Simulation summary

Formula & Symmetry & System & Functional & Spectral width of the emission at T = 300 K (h⁺ capture, initial q = 0) [eV] \\
\hline
Mg3WN4 & Pmn21 & Pr on Mg's site, site 2a at 0 0.16 0 & r2SCAN with HSE06 band edges & 0.49 \\
olivine-type SnMg$_{2}$S$_{4}$ & - & Sb$_{\mathrm{Sn}}$ & r2SCAN with HSE06 band edges & 0.47 \\